Calculated properties

| crystal | system | functional | remark | r(Zn_attacked–O_leaving) [angstrom] | Zn–Cl distance (attacked atom to the molecule's Cl) [angstrom] | distance between the Cl of the molecule and the transferred H [angstrom] | distance of the transferred hydrogen atom from the leaving oxygen atom [angstrom] |
|---|---|---|---|---|---|---|---|
| a-Zn2SiO4 | reaction Zn-O + HCl → Zn-Cl + H-O of one molecule with one Zn-O bond, at one 1.92 Å bond picked for a low transition state and for a low product, with the attacked Zn bonded to 4 O, and the leaving O to 1 Si and 2 Zn at angles of 94° and 153° to the bond, in the product | r2SCAN+rVV10 | a learned potential made the glass; other bonds change too; the molecule splits at another bond first; the attacked bond doesn't fully break | 2.03 | 2.57 | 4.03 | 1.02 |